DFT results

Compound	System	Theory	Remark	Result
O vacancy complexed with NH near the o-Hf0.5Zr0.5O2(100)/a-SiO2 heterointerface	0.3 Å from interface 1, on the orthorhombic Hf0.5Zr0.5O2 side	DFT-HSE06	one site in one model; the passivant doesn't stay bonded at the defect; includes a wider rearrangement of the stack; its depth differs with its charge; not checked against measurements	binding energy (positive if bound) relative to a free NH radical (Fermi level at the VBM of orthorhombic Hf0.5Zr0.5O2) 7.92 eV
an O vacancy with added NH near the interface of Al2O3 on As-terminated In0.5Ga0.5As(001)	1.0 Å into the amorphous Al2O3 from interface 1, the upper As-terminated (001) face of In0.5Ga0.5As against Al2O3	HISS	one site in one model; includes a wider rearrangement of the stack; not checked against measurements	EB vs. free NH radical, positive if bound, constant charge 0 5.63 eV; NH removal energy to a free NH radical with EF at the In0.5Ga0.5As valence-band maximum 5.63 eV; Eb (>0 bound, free NH radical reference) at midgap EF of In0.5Ga0.5As 5.63 eV; binding energy relative to the gas-phase NH radical (positive when bound), Fermi energy at the CBM of In0.5Ga0.5As 5.63 eV